First-principles data

Formula, Space group, Method, Formation energy [eV per atom]
Li₂Ir, No. 191, DFT-PBE, -0.20
NbCu2P2, P-3m1, DFT (LDA), -0.38
Ca2ZnO2Br2, I4/mmm, r2SCAN+rVV10, -2.37
RuCO₃, No. 167, DFT-r2SCAN, -1.02